Computed values

Q: What does unimolecular rate theory on CCSD(T)//PBE0-D3(BJ) give for gaseous SiBr2 (partial pressure 10 Pa in 100 Pa of N$_{2}$) (remark: the same calculation in ωB97M-V missed its lab check on main-group rates)?
A: The common logarithm of the upper bound to the total one-step unimolecular thermal decomposition rate in s⁻¹ at 100 °C is -39.2, the common logarithm of the upper bound to the total one-step unimolecular thermal decomposition rate in s⁻¹ at 200 °C is -28.9, the common logarithm of the upper bound to the total one-step unimolecular thermal decomposition rate in s⁻¹ at 300 °C is -22.2 and the common logarithm of the upper bound to the total one-step unimolecular thermal decomposition rate in s⁻¹ at 400 °C is -17.6.

Task: estimate the detailed balance with unit sticking on optB88-vdW//rev-vdW-DF2 result for Al(acac)I2 on the Al/Sc-terminated Al$_{3}$Sc(111) surface (acac: acetylacetonate) (remark: the same calculation in rev-vdW-DF2 missed its lab check on binding energies).
Answer: log10 k$_{des}$(200 °C) in s⁻¹ -6.3, log10 k$_{des}$(300 °C) in s⁻¹ -1.8 and log10 k$_{des}$(400 °C) in s⁻¹ 1.3

Task: estimate the HISS result for the O-site N dopant in amorphous InGaZnO (In/Ga/Zn = 2/3/1) (O position, pre-defect bond distances (Å): 1.91 (Ga), 1.95 (Zn), 1.98 (Zn), 2.20 (In)) (remark: a learned potential made the glass; not checked against measurements, and a related check on crystals missed; a single hole may be bound too weakly; one site in one model; includes a lasting rearrangement of the glass).
Answer: effective U of the defect -0.70 eV

Task: estimate the transition-state theory on RPBE//r2SCAN+rVV10 result for the ligand transfer O* + CCl4 → O-CCl3* + Cl*, which hands Cl to a top Hf atom (originally bonded to 5 O) on bare a-HfO$_{2}$ slab (1.19 nm² slab cell) (remark: not checked against measurements; a lower path may exist; one patch of a glass that a learned potential made).
Answer: log10(rate/s⁻¹) per free site, from the gas at 1 Torr and 150 °C -12.5, log10(rate/s⁻¹) per free site, from the gas at 1 Torr and 250 °C -9.7 and log10(rate/s⁻¹) per free site, from the gas at 1 Torr and 350 °C -7.8